Calculated properties

| Crystal | Symmetry | System | Functional | Surface energy per unit area [J m-2] |
|---|---|---|---|---|
| CuScP₂ (100) surface | P4/nmm | d_slab = 7.2 Å | MACE-MPA-0 (machine-learned potential) | 1.20 |